formula & space group & case & functional & computed band gap [eV] \\
\hline
CrHfAs$_2$ & No. 164 & - & SCAN & 0.00 \\
NbAg$_2$Cu & No. 123 & - & HSE06 & 0.00 \\
Cs$_2$SeCl$_4$Br$_2$ & No. 139 & (001) plane strained biaxially by -3% & DSH & 3.89 \\
Cs$_2$P$_2$SO$_5$ & No. 44 & (001) plane strained biaxially by -1% & WC & 4.17 \\